{"formula": "Sn2ZnSSe2", "sg": "Cmc2_1, no. 36", "xc": "GW (G0W0@r²SCAN)", "calculated E_g (direct) [eV]": 2.160}
{"formula": "SrRu2Sn2", "sg": "I4/mmm, no. 139", "xc": "LDA", "calculated VBM–CBM gap [eV]": 0.0}
{"formula": "Mg2InSbO6", "sg": "R3, no. 146", "xc": "r2SCAN", "m_e* [mₑ]": 0.33}
{"formula": "Ni7Pt2", "sg": "P-31m, no. 162", "xc": "MACE-MPA-0 (machine-learned potential)", "isotropic shear modulus μ (Hill approximation) [GPa]": 86.46, "modulus of elasticity (Hill average) [GPa]": 228.6, "elastic stiffness coefficient c11 [GPa]": 355.8, "elastic stiffness coefficient c12 [GPa]": 169.3, "elastic stiffness coefficient c13 [GPa]": 130.0, "elastic stiffness coefficient c33 [GPa]": 360.0}
{"formula": "Sr2LuBiO6", "sg": "C2/m, no. 12", "case": "(010)-plane biaxial strain: +1.6%", "xc": "PBEsol", "volume per atom [Å3/atom]": 15}
{"formula": "ZrPdGe", "sg": "Pnma, no. 62", "xc": "r²SCAN+SOC", "volume per atom [Å3/atom]": 17}
{"formula": "V3In", "sg": "P4/mmm, no. 123", "xc": "MACE-MPA-0 (machine-learned potential)", "compression modulus [GPa]": 138}
{"formula": "Cs2H2SSe", "sg": "P-1, no. 2", "xc": "r²SCAN+D4", "volume per atom [Å3/atom]": 32}
{"formula": "MgNb2S4", "sg": "Imm2, no. 44", "case": "pressurized to 4 GPa", "xc": "PBEsol+DMFT", "long-time d-shell moment in the paramagnet (maximum over sites) [μB]": 0.085, "maximum equal-time d-shell moment [μB]": 1.656}
{"formula": "Na2ZnBr2I2", "sg": "P1", "xc": "PBEsol", "remark": "doubtful", "hole effective mass m_h* harmonically averaged over directions [mₑ]": 1.267}
{"formula": "Ta2ZnC", "sg": "R-3m, no. 166", "case": "same cell size and shape as Mo2ZnC", "xc": "PBEsol", "θ_D from elastic constants [K]": 412.8}
{"formula": "TaMo2Si2C5", "sg": "P3m1, no. 156", "xc": "r2SCAN", "optical reflectivity at a wavelength of 589 nm [%]": 42.95, "refractive index at 589 nm": 2.957, "refractive index at 193 nm": 2.011, "k (193 nm)": 1.761}
{"formula": "ordered MnGaAl0.5In0.5", "sg": "Amm2, no. 38", "xc": "PBEsol+DMFT", "calculated VBM–CBM gap [eV]": 0.0}
{"formula": "CoLa2MnO6", "sg": "R-3, no. 148", "xc": "MACE-MPA-0 (machine-learned potential)", "volume per atom [Å3/atom]": 12}
{"formula": "orthorhombic perovskite CaZrO3", "case": "(010)-plane biaxial strain: +0.8%", "xc": "SevenNet-l3i5+D3(BJ) (machine-learned potential)", "strain energy E_s [meV atom⁻¹]": 1.723, "average in-plane stress (tensile positive) [GPa]": 2.634}
{"formula": "α-KrF2", "case": "pressurized to 1 GPa", "xc": "r²SCAN+D3(BJ)", "m_e* [mₑ]": 1.01}
{"formula": "Hf3Fe", "sg": "P4/mmm", "xc": "r2SCAN", "heat of formation [eV per atom]": 0.0}
{"formula": "ZrCoNiCu", "sg": "Pmmm", "case": "on the lattice of TiCoNiCu", "xc": "PBEsol", "compression modulus [GPa]": 296}
{"formula": "C4H6O2Se2", "sg": "P-1, no. 2", "xc": "RS-DDH+SOC", "calculated VBM–CBM gap [eV]": 3.8}
{"formula": "Ge5S2Se4Te4", "sg": "P3m1", "xc": "r²SCAN+D3(BJ)", "heat of formation [eV per atom]": -0.1}
{"formula": "InB6N4As3", "sg": "Imm2, no. 44", "case": "(010)-plane biaxial strain: -0.8%", "xc": "GFN1-xTB (tight binding)", "calculated VBM–CBM gap [eV]": 0.0}
{"formula": "Ga4P3F3", "sg": "Cm, no. 8", "xc": "SevenNet-0 (machine-learned potential)", "isotropic shear modulus μ (Hill approximation) [GPa]": 17.50, "modulus of elasticity (Hill average) [GPa]": 46.67, "polycrystalline Poisson's ratio ν (Hill average)": 0.334, "longitudinal acoustic velocity (polycrystalline average) [km s⁻¹]": 4.193, "isotropic aggregate V_S [km s⁻¹]": 2.096, "θ_D from elastic constants [K]": 267.7}
{"formula": "Sc3VC2P2", "sg": "P-3m1", "xc": "PET-MAD-S 1.6 (machine-learned potential)", "lowest q = 0 optical phonon frequency ν_opt (minus sign if imaginary) [cm^-1]": 72.73}
{"formula": "C4H6AuF6N2P", "sg": "Pa-3, no. 205", "case": "uniaxial [110] strain of +2%, laterally clamped", "xc": "HISS+SOC", "remark": "doubtful: the cells may differ in a second way, such as a distortion that only some of them made, so their differences needn't come from the stated change", "calculated E_g (direct) [eV]": 6.097}